Relaxed structures from a DFT study of W on Mg's site in MgZnSe2 (P-4m2)

They can include metastable forms and reference structures, such as a clean host or a free molecule. Learned potentials proposed many of the starting structures, and made any amorphous part.

A periodic cell (Mg11Se24WZn12, charge +4), relaxed in r2SCAN+rVV10 with forces of up to 0.36 eV/Å left:
48
Lattice="-4.0806 -8.1612 -5.8158 4.0806 -8.1612 5.8158 -8.1612 4.0806 5.8158" pbc="T T T"
Zn -6.393 -6.157 -2.744
Se -2.093 -12.195 -1.515
Se -6.082 -8.193 -1.533
Se -2.045 -8.173 -1.493
Se -6.167 -4.094 -1.547
Se -2.113 -4.147 -1.536
Mg -4.149 -12.165 0.006
Mg -4.152 -4.154 0.01
W -0.009 -0.008 0.003
Mg -4.076 -8.177 0.058
Mg -8.092 -4.084 0.103
Se -0.026 -14.454 1.435
Se 0.013 -1.9 1.411
Se -8.105 -6.164 1.506
Se -4.067 -6.145 1.545
Se 0.008 -6.102 1.532
Se -4.122 -2.066 1.461
Se -8.135 -1.99 1.481
Se -4.078 -10.206 1.595
Se -0.023 -10.222 1.553
Zn -6.122 -9.885 2.789
Zn -6.071 -6.081 2.92
Zn -2.043 -6.112 2.893
Zn -6.124 -2.079 2.889
Zn -2.041 -10.182 2.959
Zn -9.931 -6.079 3.026
Zn -9.943 -2.101 3.023
Zn -2.308 -2.04 3.001
Se -2.025 -4.065 4.237
Se -6.102 -8.096 4.349
Se -1.945 -8.133 4.266
Se -6.139 -4.067 4.278
Se -6.105 -0.054 4.308
Se -6.293 -12.237 4.411
Se 2.218 -8.175 4.377
Mg -8.181 -8.094 5.749
Mg -4.078 -4.067 5.735
Mg -8.19 -0.086 5.712
Mg -3.991 -8.123 5.761
Mg -8.125 -4.087 5.84
Mg -4.052 -0.032 5.804
Mg -0.041 -8.137 5.9
Se -4.077 -6.082 7.309
Se -0.059 -6.059 7.339
Se -4.047 -2.073 7.339
Zn -6.105 -6.429 8.518
Zn -6.091 -1.741 8.523
Zn -2.094 -6.395 8.599

A periodic cell (Mg11Se24WZn12, charge +2, atomic moments summing to 1.7 μB), relaxed in r2SCAN+rVV10:
48
Lattice="-4.0806 -8.1612 -5.8158 4.0806 -8.1612 5.8158 -8.1612 4.0806 5.8158" pbc="T T T"
Zn -6.225 -6.152 -2.861
Se -6.148 -4.102 -1.552
Se -2.069 -12.202 -1.532
Se -6.107 -8.176 -1.531
Se -2.044 -8.168 -1.508
Se -2.078 -4.12 -1.545
Mg -4.112 -12.206 0.001
Mg -4.086 -8.177 0.032
Mg -8.137 -4.092 0.042
Mg -4.118 -4.119 -0.005
W -0.005 -0.002 0
Se -0.012 -14.374 1.464
Se -8.134 -6.142 1.514
Se -4.073 -6.133 1.53
Se 0.022 -6.11 1.542
Se -4.1 -2.057 1.489
Se -8.147 -2.029 1.502
Se -0.004 -1.956 1.455
Se -4.095 -10.213 1.571
Se 0.006 -10.21 1.558
Zn -2.046 -10.194 2.929
Zn -6.14 -10.086 2.884
Zn -10.094 -6.083 2.931
Zn -6.097 -6.106 2.913
Zn -2.04 -6.115 2.895
Zn -10.099 -2.083 2.935
Zn -6.118 -2.063 2.899
Zn -2.15 -2.026 2.926
Se -2.023 -4.061 4.248
Se -6.226 -12.244 4.348
Se 2.141 -8.155 4.338
Se -6.107 -8.135 4.315
Se -1.989 -8.148 4.279
Se -6.127 -4.078 4.285
Se -6.115 -0.024 4.289
Mg -4.037 -8.152 5.793
Mg -8.167 -8.115 5.773
Mg -8.141 -4.084 5.829
Mg -4.07 -4.07 5.769
Mg -8.174 -0.048 5.755
Mg -4.073 -0.013 5.807
Mg -0.019 -8.146 5.866
Se -4.076 -6.103 7.318
Se -0.037 -6.086 7.349
Se -4.065 -2.054 7.335
Zn -6.087 -6.227 8.663
Zn -2.08 -6.223 8.687
Zn -6.086 -1.925 8.663

A periodic cell (Mg11Se24WZn12), relaxed in r2SCAN+rVV10:
48
Lattice="-4.0806 -8.1612 -5.8158 4.0806 -8.1612 5.8158 -8.1612 4.0806 5.8158" pbc="T T T"
Zn -2.044 -10.192 -2.913
Zn -6.11 -6.13 -2.907
Zn -2.044 -6.124 -2.91
Se -2.046 -12.236 -1.54
Se -6.117 -8.167 -1.524
Se -2.034 -8.161 -1.523
Se -6.136 -4.087 -1.528
Se -2.055 -4.08 -1.537
Mg -4.077 -8.172 0.002
Mg -8.181 -4.082 0.006
Mg -4.091 -4.087 -0.004
Se -0.002 -14.341 1.479
Se -4.083 -10.211 1.536
Se -0.002 -10.213 1.527
Se -8.162 -6.124 1.523
Se -4.079 -6.127 1.524
Se 0.004 -6.106 1.521
Se -8.164 -2.04 1.525
Se -4.083 -2.049 1.524
Se -0.002 -1.974 1.478
Zn -6.135 -10.195 2.905
Zn -2.04 -10.205 2.909
Zn -6.121 -6.123 2.906
Zn -2.037 -6.121 2.902
Zn -6.122 -2.043 2.904
Zn -2.04 -2.035 2.901
Se -6.193 -12.238 4.319
Se -6.114 -8.159 4.29
Se -2.014 -8.161 4.286
Se 2.107 -8.158 4.32
Se -6.12 -4.082 4.288
Se -2.029 -4.078 4.278
Se -6.122 0.002 4.28
Mg -8.163 -8.167 5.796
Mg -4.065 -8.168 5.806
Mg 0.021 -8.162 5.831
Mg -8.156 -4.081 5.822
Mg -4.072 -4.082 5.806
Mg 0.004 -4.083 5.815
Mg -8.167 0.013 5.793
Mg -4.084 0.001 5.808
Se -4.08 -6.126 7.329
Se 0.002 -6.119 7.347
Se -4.083 -2.041 7.33
Zn -6.114 -6.117 8.713
Zn -2.046 -6.117 8.714
Zn -6.116 -2.037 8.715
W -4.08 -4.079 11.629

A periodic cell (Mg11Se24WZn12, atomic moments summing to 1.6 μB), relaxed in r2SCAN+rVV10 with forces of up to 0.11 eV/Å left:
48
Lattice="-4.0806 -8.1612 -5.8158 4.0806 -8.1612 5.8158 -8.1612 4.0806 5.8158" pbc="T T T"
Zn -2.016 -10.185 -2.853
Zn -6.111 -6.128 -2.878
Zn -1.994 -6.114 -2.843
Se -2.028 -12.267 -1.527
Se -6.124 -8.16 -1.501
Se -2.025 -8.157 -1.479
Se -6.167 -4.088 -1.498
Se -2.052 -4.044 -1.512
Mg -4.064 -12.252 0.001
Mg -4.082 -8.17 0.024
Mg 0.019 -8.167 0.026
Mg -8.251 -4.082 0.016
Mg -4.105 -4.077 0.007
Se -0.018 -10.263 1.489
Se -4.074 -10.221 1.538
Se -8.172 -6.118 1.537
Se -4.08 -6.119 1.536
Se 0 -6.071 1.491
Se -8.163 -2.036 1.528
Se -4.069 -2.029 1.527
Se 0.04 -1.924 1.545
Se 0.057 -14.376 1.588
Zn -6.133 -10.219 2.896
Zn -2.026 -10.227 2.911
Zn -6.125 -6.123 2.911
Zn -2.025 -6.122 2.897
Zn -6.12 -2.033 2.898
Zn -2.033 -2.022 2.914
Se 2.036 -8.192 4.154
Se -6.245 -12.246 4.318
Se -6.117 -8.179 4.281
Se -1.99 -8.17 4.276
Se -6.123 -4.075 4.283
Se -2.014 -4.077 4.273
Se -6.136 0.019 4.274
Mg -8.151 -8.255 5.813
Mg -4.052 -8.186 5.778
Mg 0.058 -8.155 5.811
W 3.92 -8.131 5.795
Mg -4.067 -4.081 5.783
Mg -4.104 0.023 5.806
Mg -8.164 0.095 5.808
Se -4.053 -6.138 7.286
Se 0.023 -6.124 7.346
Se -4.072 -2.035 7.301
Zn -6.106 -6.175 8.625
Zn -2.041 -6.107 8.701
Zn -6.109 -2.004 8.655

A periodic cell (Mg11Se24WZn12, charge -2, atomic moments summing to 3.2 μB), relaxed in r2SCAN+rVV10 with forces of up to 0.29 eV/Å left:
48
Lattice="-4.0806 -8.1612 -5.8158 4.0806 -8.1612 5.8158 -8.1612 4.0806 5.8158" pbc="T T T"
Se -3.824 -5.956 -3.989
Zn -6.137 -7.154 -3.774
Zn -2.056 -10.16 -2.922
Se -2.075 -12.239 -1.567
Se -6.114 -8.201 -1.501
Se -1.974 -8.172 -1.457
Se -6.202 -4.124 -1.546
Se -2.028 -4.016 -1.423
Mg -4.068 -12.23 0.044
Mg -8.149 -8.108 -0.015
Mg -4.071 -8.137 -0.007
Mg -8.198 -4.03 -0.041
Mg -4.204 -4.037 -0.045
W -0.448 -15.898 0.094
Mg 0.012 -3.953 0.063
Se -0.088 -10.326 1.423
Se -4.077 -10.164 1.544
Se -8.151 -6.079 1.531
Se -4.063 -6.09 1.523
Se -0.018 -6.082 1.476
Se -4.039 -2.025 1.533
Se 0.018 -1.872 1.504
Se -8.055 -2.023 1.554
Zn 1.938 -10.339 2.768
Zn -6.12 -10.218 2.938
Zn -2.019 -6.163 2.926
Zn -6.102 -6.111 2.905
Zn -1.985 -2.067 2.92
Zn -6.035 -2.008 2.921
Zn -2.031 -10.259 2.991
Zn -9.962 -1.996 3.069
Se 1.953 -8.245 4.01
Se -1.907 -8.171 4.321
Se -6.083 -8.144 4.293
Se -6.088 -4.066 4.31
Se -2.012 -4.112 4.293
Se -6.137 0.038 4.322
Se -6.325 -12.154 4.433
Mg -8.181 -8.422 5.757
Mg -3.994 -8.179 5.783
Mg -4.043 -4.079 5.829
Mg 0.259 -8.05 5.9
Mg -8.11 -4.124 5.876
Se -4.128 -6.15 7.304
Se -4.062 -2.004 7.312
Se -0.204 -6.021 7.426
Zn -6.122 -2.031 8.676
Zn -2.18 -6.001 8.824

A periodic cell (Mg11Se24WZn12, charge -4, atomic moments summing to 1.7 μB), relaxed in r2SCAN+rVV10 with forces of up to 0.22 eV/Å left:
48
Lattice="-4.0806 -8.1612 -5.8158 4.0806 -8.1612 5.8158 -8.1612 4.0806 5.8158" pbc="T T T"
Zn -2.036 -10.223 -2.873
Zn -6.409 -6.056 -2.708
Se -2.037 -4.066 -1.58
Se -2.001 -12.271 -1.524
Se -1.984 -8.147 -1.533
Se -6.153 -8.193 -1.43
Se -6.303 -3.979 -1.381
Mg -4.069 -4.027 -0.129
Mg -4.013 -8.213 -0.002
Mg -0.087 -3.907 -0.025
Mg -3.99 -12.21 0.061
Mg -8.156 -8.122 0.123
Mg -8.57 -3.919 0.077
Se -4.024 -6.065 1.435
Se -0.026 -6.059 1.445
Se 0.047 -10.269 1.456
Se -4.088 -10.192 1.535
Se -8.113 -6.035 1.546
Se -3.954 -2.043 1.52
Se 0.097 -1.832 1.458
Se -7.942 -1.911 1.567
Se -0.326 -14.124 1.854
Zn -10.267 -3.034 1.958
Zn -2.031 -10.268 2.789
Zn 1.981 -6.163 2.896
Zn -2.019 -6.113 2.874
Zn -6.037 -5.995 2.87
Zn -5.974 -1.989 2.919
Zn -1.884 -2.002 2.866
Zn 2.017 -10.169 2.987
Zn -7.213 -10.235 3.894
Se -6.049 -12.52 4.004
Se -1.923 -8.17 4.219
Se -6.015 -7.973 4.21
Se 2.238 -8.118 4.337
Se -1.956 -4.074 4.285
Se -6.017 -4.007 4.316
Se -6.095 -0.04 4.385
Mg -4.019 -8.198 5.717
Mg 0.151 -8.201 5.746
W -7.748 -11.771 5.843
Mg -8.01 -8.488 5.782
Mg -8.118 -4.102 5.796
Mg -3.978 -4.054 5.862
Se -4.16 -6.166 7.243
Se -0.083 -6.202 7.275
Se -4.109 -2.03 7.365
Zn -2.151 -6.364 8.595

A periodic cell (Mg11Se24WZn12, charge -3, atomic moments summing to 2.6 μB), relaxed in r2SCAN+rVV10 with forces of up to 0.28 eV/Å left:
48
Lattice="-4.0806 -8.1612 -5.8158 4.0806 -8.1612 5.8158 -8.1612 4.0806 5.8158" pbc="T T T"
Zn -6.137 -7.143 -3.858
Zn -2.127 -10.076 -2.97
Se -2.162 -12.073 -1.613
Se -6.198 -4.097 -1.576
Se -6.155 -8.176 -1.546
Se -1.983 -8.16 -1.44
Se -2.033 -4.101 -1.423
Mg -0.102 -12.545 -0.116
Mg -8.187 -4.027 -0.064
Mg -4.211 -4.023 -0.061
Mg -4.109 -12.193 -0.012
Mg -8.169 -8.123 0.005
Mg -4.11 -8.106 -0.041
Mg 0.017 -8.137 0.144
Mg -0.015 -4.039 0.118
Se -0.085 -10.362 1.376
Se -0.037 -1.832 1.425
Se -4.047 -10.138 1.512
Se -8.178 -6.059 1.512
Se -4.119 -6.072 1.512
Se -8.066 -2.026 1.54
Se -4.081 -2.007 1.519
Se 0.034 -6.079 1.57
Se 0.265 -14.145 1.781
Zn 1.915 -10.466 2.751
Zn -1.998 -6.14 2.841
Zn -6.072 -10.215 2.889
Zn -6.14 -6.093 2.915
Zn -2.011 -2.06 2.892
Zn -6.056 -2.016 2.934
Zn -1.992 -10.228 2.956
Zn -9.985 -2.045 3.056
Se 1.856 -8.429 3.989
Se -6.106 -8.14 4.276
Se -1.96 -8.149 4.293
Se -6.135 -4.058 4.336
Se -2.086 -4.097 4.275
Se -6.159 0.032 4.332
Se -6.302 -12.169 4.398
Mg -4.026 -8.182 5.761
Mg 0.212 -8.051 5.844
W 3.609 -7.711 5.789
Mg -4.086 -4.077 5.859
Se -4.134 -6.174 7.303
Se -4.041 -2.008 7.334
Se -0.218 -6.004 7.373
Zn -2.173 -6.023 8.807
Zn -5.12 -2.068 9.608

A periodic cell (Mg11Se24WZn12, charge -1, atomic moments summing to 2.5 μB), relaxed in r2SCAN+rVV10:
48
Lattice="-4.0806 -8.1612 -5.8158 4.0806 -8.1612 5.8158 -8.1612 4.0806 5.8158" pbc="T T T"
Zn -6.156 -7.253 -3.798
Se -6.205 -4.157 -1.565
Se -2.017 -12.233 -1.504
Se -6.114 -8.191 -1.499
Se -1.99 -8.126 -1.463
Se -2.065 -4.024 -1.481
Mg -8.209 -4.029 -0.06
Mg -4.221 -4.043 -0.051
Mg -8.154 -8.09 -0.017
Mg -4.077 -8.143 0.011
Mg -0.012 -3.946 0.007
Mg -4.057 -12.225 0.061
Se -0.072 -10.229 1.5
Se -8.134 -6.063 1.532
Se -4.046 -6.083 1.517
Se -0.005 -6.03 1.496
Se -8.083 -2.025 1.543
Se -4.054 -2.043 1.543
Se 0.225 -14.264 1.576
Se -4.079 -10.169 1.563
Se 0.055 -1.916 1.593
Zn -2.023 -6.154 2.932
Zn -6.076 -6.092 2.899
Zn -6.064 -2.012 2.92
Zn -2.063 -10.263 3.04
Zn -6.121 -10.236 2.954
Zn -10.121 -6.067 2.963
Zn -2.034 -2.072 2.965
Zn -10.054 -2.001 2.975
Se 1.957 -8.172 4.037
Se -1.941 -8.16 4.326
Se -6.07 -8.137 4.277
Se -6.094 -4.059 4.315
Se -2.001 -4.116 4.314
Se -6.138 0.04 4.312
Se -6.368 -12.194 4.441
Mg -8.1 -8.204 5.813
Mg -4.008 -8.169 5.798
Mg -4.049 -4.063 5.824
Mg 0.176 -8.097 5.888
W 3.579 -8.072 5.95
Mg -8.116 -4.06 5.868
Se -4.088 -6.125 7.313
Se -4.045 -1.989 7.312
Se -0.148 -6.052 7.402
Zn -6.152 -6.227 8.584
Zn -6.095 -1.934 8.632
Zn -2.123 -6.018 8.813

A periodic cell (Mg11Se24WZn12, charge -1, atomic moments summing to 3.8 μB), relaxed in r2SCAN+rVV10 with forces of up to 0.31 eV/Å left:
48
Lattice="-4.0806 -8.1612 -5.8158 4.0806 -8.1612 5.8158 -8.1612 4.0806 5.8158" pbc="T T T"
Se -4.008 -6.058 -4.017
Zn -2.096 -10.188 -2.936
Zn -6.135 -6.094 -2.827
Se -2.085 -12.275 -1.612
Se -6.121 -8.166 -1.484
Se -2.018 -8.201 -1.474
Se -6.171 -4.041 -1.452
Se -2.048 -4.038 -1.483
Mg -4.053 -12.239 0.006
Mg -4.075 -8.167 0.028
Mg -8.173 -8.146 0.002
Mg -8.267 -4.069 0.01
Mg -4.102 -4.062 0.031
Mg -0.005 -3.971 0.018
Se -0.058 -10.382 1.379
Se -0.032 -6.101 1.436
Se -8.171 -6.113 1.536
Se -4.067 -6.121 1.549
Se -8.149 -2.034 1.546
Se -4.063 -2.017 1.548
Se -0.02 -1.886 1.468
Se -4.049 -10.208 1.551
Zn -6.112 -10.236 2.92
Zn -1.976 -10.203 2.913
Zn -1.999 -6.153 2.92
Zn -6.122 -6.129 2.916
Zn -6.105 -2.027 2.914
Zn -1.997 -2.023 2.897
Zn -10.089 -2.037 3.054
Se 1.945 -8.27 3.957
Se -6.266 -12.218 4.35
Se -6.085 -8.18 4.283
Se -1.887 -8.174 4.319
Se -6.109 -4.081 4.293
Se -2.005 -4.088 4.277
Se -6.132 0.02 4.295
Mg -8.202 -8.474 5.702
Mg -3.993 -8.204 5.756
W 3.692 -7.801 5.785
Mg -8.137 -4.149 5.843
Mg -4.05 -4.097 5.794
Mg 0.281 -8.115 5.867
Se -4.045 -6.169 7.274
Se -4.049 -2.043 7.297
Se 0.005 -6.079 7.394
Zn -6.171 -6.273 8.525
Zn -6.131 -2.053 8.617
Zn -2.064 -6.069 8.755

A periodic cell (Mg11Se24WZn12, charge +1, atomic moments summing to 0.9 μB), relaxed in r2SCAN+rVV10:
48
Lattice="-4.0806 -8.1612 -5.8158 4.0806 -8.1612 5.8158 -8.1612 4.0806 5.8158" pbc="T T T"
Zn -6.165 -6.146 -2.908
Se -6.144 -4.102 -1.552
Se -2.048 -12.213 -1.538
Se -6.109 -8.174 -1.543
Se -2.031 -8.161 -1.524
Se -2.065 -4.108 -1.549
Mg -4.089 -12.223 -0.009
Mg -4.078 -8.172 0.004
Mg -8.156 -4.088 0.017
Mg -4.105 -4.104 -0.014
Se -0.005 -14.361 1.465
Se -4.082 -10.209 1.542
Se 0.012 -10.216 1.533
Se -8.142 -6.132 1.51
Se -4.068 -6.13 1.519
Se 0.027 -6.103 1.529
Se -4.087 -2.054 1.498
Se -8.15 -2.035 1.504
Se 0.007 -1.966 1.463
Zn -2.034 -10.205 2.907
Zn -6.127 -10.146 2.892
Zn -10.145 -6.094 2.907
Zn -6.101 -6.115 2.9
Zn -2.029 -6.115 2.891
Zn -10.159 -2.067 2.896
Zn -6.116 -2.055 2.894
Zn -2.08 -2.035 2.893
Se -6.203 -12.239 4.316
Se -1.99 -8.158 4.271
Se 2.132 -8.158 4.314
Se -6.099 -8.148 4.294
Se -6.117 -4.081 4.28
Se -2.022 -4.067 4.256
Se -6.114 -0.012 4.278
Mg -4.04 -8.158 5.793
Mg 0.01 -8.156 5.84
Mg -8.152 -8.142 5.775
Mg -8.143 -4.08 5.82
Mg -4.065 -4.074 5.784
Mg -8.168 -0.019 5.762
Mg -4.071 -0.004 5.797
Se -4.075 -6.116 7.319
Se -0.02 -6.103 7.334
Se -4.064 -2.041 7.327
Zn -6.097 -6.169 8.694
Zn -2.061 -6.167 8.701
Zn -6.087 -1.981 8.696
W -4.075 -4.084 11.62

A periodic cell (Mg11Se24WZn12, charge +1, atomic moments summing to 2.5 μB), relaxed in r2SCAN+rVV10:
48
Lattice="-4.0806 -8.1612 -5.8158 4.0806 -8.1612 5.8158 -8.1612 4.0806 5.8158" pbc="T T T"
Zn -6.171 -6.137 -2.839
Se -2.034 -12.258 -1.522
Se -6.126 -8.162 -1.487
Se -2.029 -8.161 -1.46
Se -6.178 -4.086 -1.505
Se -2.067 -4.068 -1.515
Mg -4.078 -12.235 0
Mg -4.086 -8.168 0.043
Mg -8.247 -4.08 0.012
Mg -4.12 -4.091 0.011
Mg -0.012 -4.011 -0.013
Se -0.001 -10.249 1.515
Se -8.175 -6.115 1.53
Se -4.082 -6.12 1.543
Se 0.005 -6.074 1.506
Se -8.175 -2.034 1.515
Se -4.079 -2.031 1.514
Se 0.022 -14.385 1.593
Se -4.076 -10.221 1.55
Se 0.021 -1.922 1.574
Zn -6.149 -10.147 2.85
Zn -2.026 -10.217 2.915
Zn -6.125 -6.116 2.911
Zn -2.03 -6.119 2.896
Zn -6.128 -2.042 2.892
Zn -2.099 -2.014 2.95
Zn -10.132 -6.096 2.988
Zn -10.125 -2.06 2.992
Se -6.253 -12.253 4.242
Se 2.143 -8.172 4.201
Se -6.118 -8.171 4.285
Se -1.97 -8.165 4.271
Se -6.13 -4.073 4.276
Se -2.014 -4.074 4.266
Se -6.145 0.008 4.272
Mg -8.148 -8.226 5.811
Mg -4.04 -8.187 5.762
Mg 0.068 -8.16 5.806
W 4.05 -8.149 5.815
Mg -8.129 -4.082 5.848
Mg -4.073 -4.079 5.762
Mg -4.114 0.025 5.803
Se -4.074 -6.135 7.269
Se 0.017 -6.121 7.335
Se -4.079 -2.036 7.286
Zn -6.092 -6.202 8.634
Zn -2.062 -6.182 8.646
Zn -6.1 -1.975 8.639

A periodic cell (Mg11Se24WZn12, charge +3, atomic moments summing to 0.9 μB), relaxed in r2SCAN+rVV10 with forces of up to 0.37 eV/Å left:
48
Lattice="-4.0806 -8.1612 -5.8158 4.0806 -8.1612 5.8158 -8.1612 4.0806 5.8158" pbc="T T T"
Zn -6.306 -6.156 -2.817
Se -6.16 -4.1 -1.557
Se -2.071 -12.197 -1.521
Se -6.091 -8.188 -1.542
Se -2.038 -8.173 -1.506
Se -2.094 -4.142 -1.549
Mg -4.126 -12.182 -0.002
Mg -4.079 -8.176 0.04
Mg -4.136 -4.136 -0.005
Mg -8.115 -4.089 0.062
Se -0.019 -14.428 1.473
Se -8.11 -6.151 1.501
Se -4.065 -6.137 1.532
Se 0.027 -6.1 1.538
Se -4.105 -2.061 1.468
Se -8.137 -2.012 1.482
Se 0.012 -1.915 1.454
Se -4.081 -10.207 1.577
Se -0.002 -10.219 1.551
Zn -2.038 -10.193 2.933
Zn -6.119 -10.008 2.854
Zn -6.078 -6.091 2.913
Zn -2.036 -6.109 2.885
Zn -6.118 -2.068 2.888
Zn -2.204 -2.036 2.939
Zn -10.003 -6.085 2.97
Zn -10.034 -2.101 2.955
Se -2.019 -4.061 4.235
Se -6.269 -12.236 4.334
Se 2.199 -8.165 4.315
Se -6.089 -8.114 4.326
Se -1.95 -8.142 4.256
Se -6.127 -4.069 4.277
Se -6.105 -0.034 4.289
Mg -4.068 -4.066 5.749
Mg -8.177 -0.072 5.721
Mg -8.158 -8.098 5.751
Mg -3.995 -8.137 5.769
Mg -8.126 -4.082 5.831
Mg -4.059 -0.021 5.798
Mg -0.024 -8.143 5.876
Se -4.069 -6.095 7.312
Se -0.044 -6.074 7.329
Se -4.045 -2.059 7.338
Zn -6.092 -6.319 8.599
Zn -6.078 -1.848 8.612
Zn -2.076 -6.284 8.651
W -4.083 -4.088 11.624

A periodic cell (Mg11Se24WZn12, charge -2, atomic moments summing to 3.2 μB), relaxed in r2SCAN+rVV10 with forces of up to 0.28 eV/Å left:
48
Lattice="-4.0806 -8.1612 -5.8158 4.0806 -8.1612 5.8158 -8.1612 4.0806 5.8158" pbc="T T T"
Zn -2.155 -6.122 -2.866
Zn -6.151 -6.026 -2.865
Se -1.987 -12.295 -1.452
Se -6.142 -8.064 -1.482
Se -2.146 -4.051 -1.516
Se -6.221 -4.014 -1.458
Se -2.022 -8.148 -1.445
Mg -4.107 -8.199 0.023
Mg -8.31 -4.096 0.032
Mg -0.077 -3.866 -0.022
Mg 0.004 -8.153 0.08
Mg -4.159 -4.085 0.066
W -0.475 -0.347 0.092
Se -0.05 -6.023 1.438
Se -0.055 -14.413 1.542
Se -0.061 -10.268 1.495
Se -4.091 -10.234 1.569
Se -4.013 -6.16 1.561
Se -8.059 -6.134 1.559
Se -8.275 -2.054 1.567
Se -4.273 -2.088 1.576
Se 0.245 -2.161 1.767
Zn -2.056 -0.936 2.061
Zn -6.031 -6.14 2.936
Zn -6.151 -10.273 2.963
Zn -2.043 -10.148 2.962
Zn -1.976 -6.062 3.026
Zn -6.241 -2.092 2.95
Zn -10.001 -6.135 3.053
Se 1.942 -8.081 3.992
Se -2.022 -4.001 4.245
Se -6.07 -8.197 4.323
Se -6.184 -0.013 4.296
Se -6.335 -12.279 4.395
Se -1.903 -8.142 4.356
Se -6.133 -4.125 4.361
Mg -3.986 -8.205 5.816
Mg -3.989 -4.103 5.771
Mg -0.057 -4.1 5.783
Mg -4.119 0.014 5.792
Mg -8.114 -8.295 5.861
Mg 0.278 -8.194 5.92
Se -4.1 -6.152 7.309
Se -4.053 -2.03 7.293
Se -0.046 -6.08 7.389
Zn -6.153 -1.907 8.573
Zn -6.154 -6.14 8.667
Zn -2.098 -6.098 8.756

A periodic cell (Mg11Se24WZn12, charge -2, atomic moments summing to 3.2 μB), relaxed in r2SCAN+rVV10:
48
Lattice="-4.0806 -8.1612 -5.8158 4.0806 -8.1612 5.8158 -8.1612 4.0806 5.8158" pbc="T T T"
Zn -2.12 -10.119 -3.005
Zn -6.1 -6.108 -2.855
Se -2.133 -12.117 -1.572
Se -6.092 -8.16 -1.502
Se -2.012 -8.187 -1.485
Se -1.973 -4.09 -1.505
Se -6.095 -4.037 -1.508
Mg -8.138 -4.099 0.009
Mg -4.039 -4.075 -0.018
Mg -4.087 -12.151 0.05
Mg -4.055 -8.246 0.068
Mg 0.018 -8.108 0.081
Mg 0.034 -4.014 0.077
Se -0.012 -10.301 1.401
Se -0.011 -1.772 1.361
Se -8.157 -6.135 1.527
Se -4.073 -6.117 1.501
Se 0.065 -6.064 1.544
Se -8.14 -2.06 1.53
Se -4.057 -2.049 1.538
Se -4.162 -10.204 1.628
Se 0.061 -14.229 1.694
Zn -2.049 -10.202 2.783
Zn -1.964 -6.107 2.826
Zn -6.105 -6.121 2.883
Zn -6.093 -2.088 2.925
Zn -1.95 -2.002 2.861
Zn -10.13 -2.07 3.004
Zn -6.941 -10.29 3.632
Se 1.953 -8.424 4.176
Se -1.984 -8.168 4.244
Se -6.046 -12.481 4.312
Se -6.077 -8.094 4.318
Se -6.121 -4.111 4.302
Se -2.014 -4.064 4.254
Se -6.112 -0.046 4.283
W -8.239 -11.772 5.567
Mg -8.213 -8.348 5.703
Mg -4.011 -8.212 5.76
Mg 0.061 -8.189 5.79
Mg -4.043 -4.092 5.793
Mg -4.069 -0.017 5.817
Se -4.025 -6.174 7.275
Se 0.082 -6.136 7.288
Se -4.096 -2.058 7.257
Zn -6.137 -6.284 8.559
Zn -1.98 -6.227 8.646
Zn -5.362 -2.088 9.45

A periodic cell (Mg23Se48WZn24, charge +4), relaxed in r2SCAN+rVV10:
96
Lattice="0 8.1612 11.6317 8.1612 -12.2419 0 8.1612 12.2419 0" pbc="T T T"
Mg 4.136 -4.127 0.006
Mg 8.173 -4.119 0.016
Mg 12.203 -4.125 0.001
Mg 4.138 4.109 0.009
Mg 8.176 4.113 0.039
Mg 12.215 4.106 0.011
W 8.161 12.244 0.037
Mg 4.18 -0.005 0.096
Mg 12.156 -0.006 0.095
Se 8.164 10.37 1.438
Se 8.165 -10.374 1.458
Se 8.172 -6.187 1.534
Se 4.133 -2.072 1.512
Se 8.172 -2.053 1.504
Se 12.206 -2.074 1.51
Se 8.184 2.045 1.524
Se 4.143 2.057 1.523
Se 12.217 2.055 1.516
Se 4.1 6.117 1.54
Se 12.242 6.114 1.545
Se 8.17 6.179 1.558
Zn 6.12 -6.124 2.882
Zn 10.222 -6.116 2.878
Zn 6.19 -2.044 2.92
Zn 10.153 -2.042 2.923
Zn 6.199 2.045 2.941
Zn 10.171 2.046 2.94
Zn 6.124 6.107 2.914
Zn 10.216 6.105 2.915
Zn 14.062 2.022 3.028
Zn 2.349 2.029 3.086
Zn 5.837 10.199 3.075
Zn 10.497 10.2 3.074
Se 6.121 -4.097 4.269
Se 10.213 -4.096 4.271
Se 2.034 -0.009 4.328
Se 6.115 -0.013 4.288
Se 10.236 -0.011 4.29
Se 2.042 4.083 4.281
Se 6.141 4.089 4.296
Se 10.21 4.086 4.297
Se 14.308 4.07 4.267
Se 6.152 8.162 4.293
Se 10.179 8.165 4.291
Se 6.159 12.233 4.316
Mg 8.165 -4.096 5.747
Mg 8.176 0.022 5.771
Mg 12.241 0 5.845
Mg 4.109 4.077 5.812
Mg 8.174 4.081 5.829
Mg 12.246 4.067 5.803
Mg 4.071 8.147 5.796
Mg 12.259 8.148 5.792
Mg 8.169 16.272 5.797
Mg 4.115 -0.002 5.854
Mg 8.165 8.175 5.855
Mg 8.171 12.239 5.898
Se 8.168 -6.12 7.321
Se 8.166 -2.067 7.317
Se 4.085 2.045 7.348
Se 8.179 2.023 7.336
Se 12.264 2.045 7.342
Se 8.169 6.126 7.344
Se 12.238 6.129 7.349
Se 4.098 6.13 7.361
Se 4.105 10.169 7.359
Se 8.172 10.195 7.369
Se 12.234 10.164 7.365
Se 8.181 14.295 7.367
Zn 6.125 -1.722 8.541
Zn 10.209 -1.717 8.531
Zn 2.051 5.795 8.548
Zn 14.281 5.79 8.539
Zn 6.139 2.1 8.691
Zn 10.216 2.099 8.688
Zn 6.169 6.106 8.742
Zn 10.176 6.104 8.744
Zn 6.128 14.219 8.709
Zn 10.227 14.221 8.717
Zn 6.153 10.21 8.761
Zn 10.184 10.207 8.766
Se 6.106 0.053 10.125
Se 10.249 0.052 10.123
Se 2.075 4.026 10.138
Se 6.147 4.081 10.11
Se 10.196 4.079 10.104
Se 10.243 8.15 10.099
Se 6.101 8.154 10.1
Se 6.155 12.237 10.121
Se 10.2 12.235 10.123
Se 6.104 16.268 10.135
Se 14.483 8.156 10.246
Se 1.85 8.166 10.259
Mg 8.179 0.054 11.543
Mg 8.171 8.163 11.623
Mg 8.167 16.246 11.558
